DFT results

Heusler Cu₂TiAl, averaged over orientations, single crystal with fully diffuse surfaces | RPBE + a Boltzmann size-effect model (remark: not checked against measurements; its bulk resistivity comes from a calculation that missed its lab check) | ρ_film (5 nm, 295 K): 28.5 μΩ·cm | ρ_film (10 nm, 295 K): 22.5 μΩ·cm | ρ_film (20 nm, 295 K): 19.5 μΩ·cm | ρ_film (50 nm, 295 K): 17.9 μΩ·cm
Ta2N in P-3m1, (10-10) top surface, current in that plane and perpendicular to [-12-10], single crystal with fully diffuse surfaces | r2SCAN + a Boltzmann size-effect model (remark: not checked against measurements; its bulk resistivity comes from a calculation that missed its lab check) | ρ_film (5 nm, 295 K): 19.7 μΩ·cm | ρ_film (10 nm, 295 K): 16.0 μΩ·cm | ρ_film (20 nm, 295 K): 14.3 μΩ·cm
orthorhombic Pd₂B in Pnnm, orthorhombic, (011) top surface, current along [100], single crystal with fully diffuse surfaces | r2SCAN + a Boltzmann size-effect model (remark: not checked against measurements; its bulk resistivity comes from a calculation that missed its lab check) | ρ_film (5 nm, 295 K): 20.5 μΩ·cm | ρ_film (10 nm, 295 K): 15.2 μΩ·cm | ρ_film (20 nm, 295 K): 12.4 μΩ·cm
Sm-type Li, averaged over orientations, single crystal with fully diffuse surfaces | RPBE + a Boltzmann size-effect model | ρ_film (5 nm, 295 K): 18.8 μΩ·cm | ρ_film (10 nm, 295 K): 14.2 μΩ·cm | ρ_film (20 nm, 295 K): 11.8 μΩ·cm | ρ_film (50 nm, 295 K): 10.3 μΩ·cm